First-principles data

| formula | space group | theory | V/N [Å^3/atom] |
|---|---|---|---|
| PTi | Fm$\bar{3}$m | optB88-vdW | 15.6 |